Computed values

Crystal & Space group & Case & Functional & Remark & Result \\
\hline
surface reaction SiH$_2$Cl$_2$(a) → SiHCl$_2$(a) + H(a) on the Si termination of HfSi(210) (unit cell axes b < c < a) & - & - & RPBE//rev-vdW-DF2 & it probably has a faster way to split & E$_a$ from the adsorbed reactant 0.23 eV; transition-state energy referenced to the vapor-phase reactant -0.42 eV \\
m-ZrO$_2$ & - & Os atom occupying a Zr lattice site (OsZr), spin state with total moment 1 μB for defect charge -1 and 0 μB for defect charge -2 & r2SCAN & the carrier changes its orbital on the way; such barriers missed their lab check, and real ones can be far lower & height of the crossing point above the initial-state minimum in the configuration coordinate diagram, electron capture at q = -1 0.05 eV; ΔE$_b$ for e⁻ capture (Marcus), initial charge state -1 0.04 eV \\
amorphous InGaZnO4 of low density (5.53 g/cm³) & - & O atom (neighbours Ga at 1.87 Å (which has 4 O), Zn at 1.95 Å (3 O), Zn at 2.05 Å (4 O), In at 2.38 Å (6 O); 3.64 Å from the defect) at an O vacancy holding one H (charge -1; as H on metal; the missing O was bonded to 1 Ga and 2 Zn; nearest metals Ga at 1.8 Å, Zn at 2.1 Å, Zn at 2.6 Å, In at 2.9 Å and Ga at 3.1 Å) & HSE06 on r²SCAN geometries & such values missed their lab check; a learned potential made the glass; the structure isn't a minimum in HSE06; it may ionize in a larger cell; metals trap two of the electrons, and in HSE06 such forms are almost never as stable as charge +1; includes a lasting rearrangement of the glass; the sign means little, as η is near 1 & ¹⁷O quadrupole coupling C_Q (eQV_zz/h) -1.80 MHz; asymmetry η$_Q$ of the quadrupole coupling tensor 0.97 \\
SnO(001) capped with amorphous Al$_2$O$_3$ & - & O atom (bonded to 3 Al at 1.74 to 1.99 Å; 4.6 Å into the amorphous Al2O3 from the interface) in a stack & HSE06 on HSE06+D3(BJ) geometries & one small model of the interface & ground-state O partial charge from intrinsic atomic orbitals -0.90 e \\
Al & Fm$\bar{3}$m & brittle cleavage along a (111) sheet of Mo solutes occupying Al lattice sites, Γ_Mo = 3.63 nm⁻² (1 per 4 primitive 2D cells), cell charge q = 0, cleaved between atomic planes spaced by 2.30 Å & r²SCAN+rVV10 on r²SCAN geometries & not checked against measurements & relaxed cleavage energy (sum over both faces) 2.49 J m-2 \\
H interstitial in amorphous In-Ga-Zn-O (In:Ga:Zn = 1:3:2) & - & N = 168 atoms, sample 8 & HSE06 (relaxed in HSE06) & a learned potential made the glass; the activation energy is too high, to judge by measurements & activation energy for long-range migration out of the deepest trap site, charge +1 1.24 eV \\
NiAl & Pm$\bar{3}$m & freestanding (110) thin film (t = 0.2 nm), 1 monolayer, 300 K, transport along [001] & PBEsol on rescaled r²SCAN geometries & not checked against measurements & ballistic conductance per unit width 2.39 G₀/nm; ballistic Landauer conductance per cross-sectional area G/A 0.913 ×10¹⁵ S/m²; area-normalized ballistic conductance relative to bulk 0.918; ratio of electrical conductivity to that of the bulk for a common constant relaxation time 0.497 \\
interstitial O$_2$ molecule in 4:1:1 amorphous In-Ga-Zn oxide (ratio In:Ga:Zn) & - & located by a void, where at net charge 0 it sits as triplet molecular O$_2$, one end forming a 2.49 Å In–O bond and the other O free of metal bonds & HISS & a learned potential made the glass; not checked against measurements, and a related check on crystals missed; one site in one model; includes a lasting rearrangement of the glass & effective correlation energy U -0.11 eV \\
otherwise Cl-covered Si(001)-(2×1) with SB steps (rebonded) & - & reaction Cl* + H* → HCl(g) (recombinative desorption) at two neighbouring rebonded atoms at a step's foot (Si-Cl and Ge-H), cell cross-section 4.73 nm² parallel to the surface & HSE06-D3(BJ)//r²SCAN+rVV10 with a CCSD(T) cluster correction & r2SCAN+rVV10 missed its lab check on barriers; the saddle may be that of another motion & forward activation energy 2.47 eV; reverse barrier from the adsorbed products 0.06 eV \\
non-crystalline In–Ga–Zn oxide with [In]:[Ga]:[Zn] = 2:3:1 & - & In atom (bonded to 6 O; 3.90 Å from the defect) at interstitial H (charge -1; as H on metal; nearest metals In at 1.8 Å, In at 2.1 Å, Ga at 2.9 Å, In at 3.0 Å and Ga at 3.4 Å) & LAK on r²SCAN geometries & such values missed their lab check, which had only other elements; a learned potential made the glass; usually not the lowest form at this charge; the sign means little, as η is near 1 & ¹¹⁵In NMR quadrupolar coupling parameter C_Q -229 MHz \\
gas-phase electron-impact dissociative ionization e + Si$_2$H$_5$Cl → SiH$_2$Cl⁺ + SiH$_3$ + 2e & - & parent molecule: chlorodisilane & ωB97M-V//ωB97X-D3(BJ) & not checked against measurements & minimum energy thermochemically required for the reaction at 0 K 11.03 eV \\
wurtzite AlN & - & interstitial H (H$_{\mathrm{i}}$), spin state with total moment 1 μB for defect charge 0 and 0 μB for defect charge -1 & HISS & one charge is never the lowest (negative U); such barriers missed their lab check, and real ones can be far lower & height of the crossing point above the initial-state minimum in the configuration coordinate diagram, electron capture at q = 0 0.82 eV; ΔE$_b$ for e⁻ capture (Marcus), initial charge state 0 0.93 eV; hole capture barrier E$_b$ (classical, CCD, initial charge state q = -1) 0.63 eV; Marcus hole-capture barrier, q = -1 0.29 eV \\